Within r²SCAN, Sr2InAlS5 [Cmc21, No. 36] is found to have a maximum longitudinal piezoelectric stress coefficient of 0.26 C/m², a hydrostatic d coefficient magnitude of 5.7 pC/N, a max. coupling kt² of 0.6 %, a maximum clamped-film piezoelectric constant e31,f of 0.68 C/m² and a highest piezoelectric harvester figure of merit of 3.5 GPa.

Within r²SCAN+rVV10 and r²SCAN, digallium pentatelluride [Cmc21, No. 36] is found to have a maximum longitudinal piezoelectric stress coefficient of 0.96 C/m², a longitudinal d_max of 66.7 pC/N, a max. shear d coefficient of 171 pC/N, a hydrostatic d coefficient magnitude of 4.4 pC/N, a piezoelectric voltage constant g33 maximized over crystal orientation of 123 mV m/N and a max. coupling kt² of 5.1 %.

MnV(P2O7)2 [P1, No. 1] was studied in r²SCAN+U and HSE06, where its maximum longitudinal piezoelectric stress coefficient equals 0.34 C/m², its longitudinal d_max equals 3.7 pC/N, its max. shear d coefficient equals 8.0 pC/N, its hydrostatic d coefficient magnitude equals 3.1 pC/N, its piezoelectric voltage constant g33 maximized over crystal orientation equals 49.7 mV m/N and its max. coupling kt² equals 1.6 %.

MgHgTe2 [R3m, No. 160] was studied in r²SCAN+rVV10 and r²SCAN, where its maximum longitudinal piezoelectric stress coefficient equals 0.20 C/m², its longitudinal d_max equals 5.5 pC/N, its max. shear d coefficient equals 8.6 pC/N, its hydrostatic d coefficient magnitude equals 0.5 pC/N, its piezoelectric voltage constant g33 maximized over crystal orientation equals 53.3 mV m/N and its max. coupling kt² equals 0.7 %.

MgCr5S8 [I-4m2, No. 119] was studied in r²SCAN+U and HSE06, where its maximum longitudinal piezoelectric stress coefficient equals 0.13 C/m², its longitudinal d_max equals 1.5 pC/N, its max. shear d coefficient equals 5.9 pC/N, its hydrostatic d coefficient magnitude equals 0.0 pC/N, its piezoelectric voltage constant g33 maximized over crystal orientation equals 15.6 mV m/N and its max. coupling kt² equals 0.1 %.

Na3SbO3 [I-43m, No. 217] was studied in r²SCAN, where its maximum longitudinal piezoelectric stress coefficient equals 0.05 C/m², its longitudinal d_max equals 0.7 pC/N, its max. shear d coefficient equals 1.2 pC/N, its hydrostatic d coefficient magnitude equals 0.0 pC/N, its piezoelectric voltage constant g33 maximized over crystal orientation equals 12.3 mV m/N and its max. coupling kt² equals 0.0 %.

Within r²SCAN+rVV10 and r²SCAN, hexagonal zinc indium sulfide [P63mc, No. 186] is found to have a maximum longitudinal piezoelectric stress coefficient of 1.09 C/m², a longitudinal d_max of 18.0 pC/N, a max. shear d coefficient of 13.7 pC/N, a hydrostatic d coefficient magnitude of 15.7 pC/N, a piezoelectric voltage constant g33 maximized over crystal orientation of 144 mV m/N and a max. coupling kt² of 14.8 %.

Within r²SCAN, K3B6O10Br [R3m, No. 160] is found to have a maximum longitudinal piezoelectric stress coefficient of 0.26 C/m², a longitudinal d_max of 7.2 pC/N, a max. shear d coefficient of 7.8 pC/N, a hydrostatic d coefficient magnitude of 2.6 pC/N, a piezoelectric voltage constant g33 maximized over crystal orientation of 159 mV m/N and a max. coupling kt² of 2.4 %.